First-principles data

[DFT-PBEsol] GeSi3O8 (Pmmm), -1% uniaxial strain along [001]: directional harmonic mean hole mass ⟨1/mh*⟩⁻¹ = 1.226 m_0, energy relative to the unstrained structure = 1.554 meV per atom, uniaxial stress (tension positive) = -5.525 GPa
[WC] SrGa2As2 (P2_1/c): directional harmonic mean hole mass ⟨1/mh*⟩⁻¹ = 0.541 m_0
[DFT-PBEsol] α-gallium oxide, -3% biaxial strain in the (0001) plane: directional harmonic mean hole mass ⟨1/mh*⟩⁻¹ = 1.213 m_0, average in-plane normal stress (+ tensile, − compressive) = -15.00 GPa
[GFN1-xTB (tight binding)] β-silicon nitride, -1.2% uniaxial strain along [1-100]: directional harmonic mean hole mass ⟨1/mh*⟩⁻¹ = 1.685 m_0, energy relative to the unstrained structure = 1.168 meV per atom, uniaxial stress (tension positive) = -2.729 GPa
[WC] SiGe (P-3m1), -3% uniaxial strain along [0001] (remark: doubtful: the gap is so narrow that the bands may be inverted): directional harmonic mean hole mass ⟨1/mh*⟩⁻¹ = 0.266 m_0
[DFT-PBEsol] Cd2BeS2Se (Imm2): directional harmonic mean hole mass ⟨1/mh*⟩⁻¹ = 0.326 m_0, Hill-averaged shear modulus GH = 24.89 GPa, Hill-averaged Young's modulus = 66.36 GPa, Poisson's ratio (Hill) = 0.333, longitudinal wave velocity of the polycrystalline aggregate = 4.554 km s⁻¹
[DFT-PBEsol] KNaTiO3 (C2/c), -3% uniaxial strain along [010] (remark: doubtful): directional harmonic mean hole mass ⟨1/mh*⟩⁻¹ = 2.268 m_0
[DFT-PBE] CsCu3S2 (P-3m1): directional harmonic mean hole mass ⟨1/mh*⟩⁻¹ = 0.751 m_0
[GFN1-xTB (tight binding)] WMo3S8 (Imm2) (remark: doubtful: it relaxed to a cell whose proportions differ from the given one's by over 8%): directional harmonic mean hole mass ⟨1/mh*⟩⁻¹ = 0.942 m_0
[vdW-DF] Cu2InGaO4 (C2/m) (remark: doubtful): directional harmonic mean hole mass ⟨1/mh*⟩⁻¹ = 3.266 m_0
[DFT-r2SCAN] ScGaAl2N4 (Pm), +4.5% biaxial strain in the (010) plane, other dimensions held (remark: doubtful): directional harmonic mean hole mass ⟨1/mh*⟩⁻¹ = 1.351 m_0
[RPBE] MgCdGe2P4 (I-4): directional harmonic mean hole mass ⟨1/mh*⟩⁻¹ = 0.237 m_0
[TPSS] vacancy-ordered double perovskite cesium hexachlorostannate (Fm-3m) (remark: doubtful): directional harmonic mean hole mass ⟨1/mh*⟩⁻¹ = 2.548 m_0
[DFT-PBE] HfZrTi2Se8 (Pm) (remark: doubtful): directional harmonic mean hole mass ⟨1/mh*⟩⁻¹ = 0.334 m_0
[DFT-PBEsol] TiWO5 (I4mm) (remark: doubtful): directional harmonic mean hole mass ⟨1/mh*⟩⁻¹ = 1.411 m_0
[DFT (LDA)] ScCu2InO4 (C2/m), -1% biaxial strain in the (001) plane (remark: doubtful): directional harmonic mean hole mass ⟨1/mh*⟩⁻¹ = 2.950 m_0
[PW91] MgO (Fm-3m): directional harmonic mean hole mass ⟨1/mh*⟩⁻¹ = 0.868 m_0
[DFT-PBEsol] BaPbZr2O6 (Pmm2), -0.5% uniaxial strain along [001]: directional harmonic mean hole mass ⟨1/mh*⟩⁻¹ = 0.686 m_0, energy relative to the unstrained structure = 0.245 meV per atom, uniaxial stress (tension positive) = -0.960 GPa
[DFT-PBEsol] AlGa3O6 (Cm), +2% biaxial strain in the (010) plane, other dimensions held: directional harmonic mean hole mass ⟨1/mh*⟩⁻¹ = 3.557 m_0, energy relative to the unstrained structure = 9.430 meV per atom, average in-plane normal stress (+ tensile, − compressive) = 8.004 GPa
[LAK] corundum-type In2O3 (R-3c) (remark: doubtful): directional harmonic mean hole mass ⟨1/mh*⟩⁻¹ = 1.694 m_0
[DFT-PBE] HgZnS2 (Cm): directional harmonic mean hole mass ⟨1/mh*⟩⁻¹ = 0.175 m_0
[DFT-r2SCAN] La2BiF2Cl (P4mm) (remark: doubtful): directional harmonic mean hole mass ⟨1/mh*⟩⁻¹ = 0.296 m_0
[DFT-PBEsol] Sn2SO3 (R-3m): directional harmonic mean hole mass ⟨1/mh*⟩⁻¹ = 1.643 m_0
[PBE+D3(BJ)] WO2 (P63/mmc): directional harmonic mean hole mass ⟨1/mh*⟩⁻¹ = 0.458 m_0, Hill-averaged shear modulus GH = 61.27 GPa, Hill-averaged Young's modulus = 154.9 GPa, second-order elastic constant C11 = 526.2 GPa, second-order elastic constant C12 = 174.2 GPa